Simulation summary

Within PET-OMat-S (machine-learned potential), ScTaTiFe3 (space group I4/mmm) is found to have an incompressibility of 168 GPa.